DFT results

Crystal, Space group, Case, Theory, Remark, Result, experiment
IrCo2Ni, -, "(100) thin film, about 10 Å thick ({100} on the underlying tetragonal axes)", RPBE, -, calculated band-gap energy 0.00 eV, -
HfSiO4, Cmmm, "(010) surface, 16.4 Å film", HSE06@PBE, -, calculated band-gap energy 3.41 eV, bulk HfSiO4 (amorphous): band gap 6.0 eV
Na3LiV4O12, C2, -, DFT-PBEsol, -, calculated band-gap energy 3.08 eV, -
Fe2CoNi, Pmmm, "(110) surface, 6.1 Å film", MACE-MPA-0 (machine-learned potential), -, surface energy γ 2.03 J/m^2, -
PbCdSSe, P63mc, "(10-10) surface, 7.1 Å film", DFT-PBE, -, calculated band-gap energy 1.58 eV, -
CdHgS2, Pmn21, "(100) surface, 4.2 Å film", DFT-PBEsol, -, calculated band-gap energy 1.88 eV, -
NaFeF3, Cmcm, "neutral interstitial H atom (H_i), 30-atom cell", DFT-PBE, -, maximum change in position of a host atom 0.510 Å, -
HfNb2CN2, P-3m1, "(10-10) surface, 5.5 Å film", MACE-MPA-0 (machine-learned potential), -, surface energy γ 2.26 J/m^2, -
rutile WO2, P42/mnm, "(100) surface, 12.5 Å film", DFT-PBE, -, surface energy γ 1.46 J/m^2, -
In3GaSe3S, Pm, "nanosheet, 2 layers", DFT (r2SCAN), doubtful, IP 5.75 eV, -
Co2NiSi6, P-3m1, "(11-20) surface, 5.6 Å film", DFT (r2SCAN), -, calculated band-gap energy 0.00 eV, -
HfS3, P21/m, -, PBE+D3(BJ), -, ΔHf -1.36 eV/atom, -
In3GaTeSe3, Cm, -, PBE+D3(BJ), -, lattice constant a 16.76 Å; lattice constant b 4.055 Å; c-axis lattice parameter 7.003 Å; ρ_calc 5.486 g/cm³; average nearest-neighbor distance 2.614 Å; conventional unit-cell parameter β 97.84 °, -
Ga2TeSe, P3m1, "nanosheet, 3 layers", HSE06@PBE, doubtful, electron affinity χ 4.14 eV, -
TaReS2Te2, Imm2, "(110) surface, 10.2 Å film", DFT-PBEsol, -, average nearest-neighbor distance 2.470 Å; vertical distance between the film's topmost and bottommost nuclei 8.637 Å; shortest interatomic distance 2.302 Å, -
SiO2, Pna21, "(100) surface, 5.1 Å film", MACE-MPA-0 (machine-learned potential), -, surface energy γ 0.69 J/m^2, "SiO2 (amorphous): mean surface energy 0.259 J/m² (296 K, surface enthalpy, dried precipitated silica gel, heat of solution calorimetry)"
CsKRb2I2Br2, I-4m2, -, vdW-DF, doubtful, orientationally averaged effective hole mass (harmonic average) 1.116 m0, -
TiMo, C2/m, -, DFT-PBE, doubtful: it includes the strain energy of another functional's geometry, ΔHf -0.03 eV/atom, -
Sr2CoMnO5, P4/mmm, -, DFT-PBE, -, highest spin moment of any atom 2.978 Bohr magnetons, -
TaNb5N6, R32, -, DFT (r2SCAN), -, lattice constant a 5.111 Å; c-axis lattice parameter 17.27 Å, -
CsRbPt3S4, Fmm2, "(110) surface, 5.5 Å film", DFT (r2SCAN), -, electron affinity χ 3.01 eV, -
YSc3InN5, I4mm, "C substituting for N (next to 2 Sc and 4 Y), 1 in 25", DFT (r2SCAN), "doubtful: the moment doesn't fit the electron count, so bands are partly filled on this k-mesh", calculated energy gap between occupied and unoccupied states 0.000 eV, -
Mn2Sb, P4/nmm, "(100) surface, 3.9 Å film", DFT-PBEsol, not the ground state, E_vac − EF 4.22 eV, -
Ge3Si2, Cm, "Sb on the Ge site (Sb_Ge) (site 6 of 6), 1 in 18", DFT-PBEsol, -, calculated largest gap near EF 0.232 eV; calculated energy gap between occupied and unoccupied states 0.000 eV, "Si0.4Ge0.6 (alloy, amorphous): optical gap 1.53 eV (film, hydrogenated (about 10 at.% H), E04 gap (absorption 10^4 cm-1), photothermal deflection spectroscopy)"